Simulation summary

In3Al3As2PBi3 in Cm by PBE+D3 (remark: doubtful: it includes the strain energy of another functional's geometry) → InAlAsBi–InAlPBi mixing energy (R3m endmembers as reference) -0.384 meV atom⁻¹